Computed values

According to DFT-PBE, InGaAlN3 in Cm (-2.4% biaxial strain in the (010) plane) has a maximum first-shell Al–neighbour separation r_max of 1.957 Å and a relative change in the (010) interplanar spacing of 1.834 %.
According to DFT-PBE, Ga2Al2P3As in Amm2 (+1.2% [010] uniaxial strain) has a maximum first-shell Al–neighbour separation r_max of 2.440 Å and an average transverse strain of -0.281 %.
According to DFT-PBE, AlBN2 in Cm (-0.5% biaxial strain in the (001) plane) has a maximum first-shell Al–neighbour separation r_max of 2.122 Å and a relative change in the (001) interplanar spacing of 0.145 %.
According to DFT-r2SCAN, the Ti-Ta-Nb-Al compound Ti2TaNbAl12 in Pmmm (+2% [100] uniaxial strain) has a maximum first-shell Al–neighbour separation r_max of 2.905 Å and an average transverse strain of -0.468 %.
At the DFT-PBEsol level, Ga3Al3N5P in Cm (biaxial ε∥ = -1.5%, (001) plane) shows a maximum first-shell Al–neighbour separation r_max of 1.922 Å and a relative change in the (001) interplanar spacing of 1.190 %.
At the DFT-r2SCAN level, Cu3Al in Pmmn shows a maximum first-shell Al–neighbour separation r_max of 2.587 Å.
At the DFT-PBE level, In2GaAlSb4 in Fmm2 (+1.5% biaxial strain in the (001) plane) shows a maximum first-shell Al–neighbour separation r_max of 2.736 Å and a relative change in the (001) interplanar spacing of -1.506 %.
According to DFT-PBE, the Pt-Ni-Al compound Pt3Ni3Al2 in Pmmm (biaxial ε∥ = +0.8%, (001) plane) has a maximum first-shell Al–neighbour separation r_max of 2.767 Å and a relative change in the (001) interplanar spacing of -0.943 %.
According to DFT (LDA), La2GaAlO6 (lanthanum gallium aluminum oxide) in C2/m (biaxial ε∥ = +0.5%, (001) plane) has a maximum first-shell Al–neighbour separation r_max of 1.890 Å and a relative change in the (001) interplanar spacing of -0.315 %.
At the DFT-PBEsol level, PdCu4Al4Sn in Cm (+1.5% biaxial strain in the (001) plane) shows a maximum first-shell Al–neighbour separation r_max of 3.141 Å and a relative change in the (001) interplanar spacing of -1.472 %.
At the DFT-PBE level, Ga4AlAs3Sb2 in Cm (-1.6% biaxial strain in the (001) plane) shows a maximum first-shell Al–neighbour separation r_max of 2.676 Å and a relative change in the (001) interplanar spacing of 1.139 %.
At the DFT-r2SCAN level, Ga2AlAs3 in Imm2 (-0.75% biaxial strain in the (001) plane) shows a maximum first-shell Al–neighbour separation r_max of 2.451 Å and a relative change in the (001) interplanar spacing of 0.663 %.